First-principles data

formula & case & theory & remark & result \\
\hline
Si(100)-(2×1), with one Cl on each dimer atom & etch step (*Ge)SiCl3 + Cl(g) → *Ge• + SiCl4(g) (Cl• breaking the last Si-Ge back bond, from the Si side; once the site has reacted with 2 Cl2; Ge in place of two of the site's Si neighbours), 1.18 nm² cell & transition-state theory on HSE06-D3(BJ)//r2SCAN+rVV10 with a CCSD(T) cluster correction & this method missed its lab check on barriers; includes the strain of a crowded layer; semilocal DFT tends to lower or remove radicals' barriers; without the halogen atom's spin-orbit coupling & log10 r (r in s⁻¹ per free site) from the gas phase at 1 Torr, 25 °C -3.5; log10 r (r in s⁻¹ per free site) from the gas phase at 1 Torr, 250 °C 0.0; log10 r (r in s⁻¹ per free site) from the gas phase at 1 Torr, 600 °C 1.9 \\
α-cristobalite SiO₂(101) slab terminated by 4.9 single Si–OH groups per nm² of surface & etch step (*O)3SiCl + HF(g) → (*O)2SiClF + *OH (HF breaking the Si-O back bond), cell area 1.63 nm² & transition-state theory on RPBE//r2SCAN+rVV10 & r2SCAN+rVV10 missed its lab check on barriers & log₁₀ of the barrier-crossing rate (s⁻¹ per free site) from the gas phase at 25 °C and 1 Torr -20.0; log₁₀ of the barrier-crossing rate (s⁻¹ per free site) from the gas phase at 250 °C and 1 Torr -10.4; log₁₀ of the barrier-crossing rate (s⁻¹ per free site) from the gas phase at 600 °C and 1 Torr -5.3; log10 of the rate constant in s⁻¹ for reaction from the adsorbed state at 25 °C -14.9; log10 of the rate constant in s⁻¹ for reaction from the adsorbed state at 250 °C -3.2; log10 of the rate constant in s⁻¹ for reaction from the adsorbed state at 600 °C 3.0 \\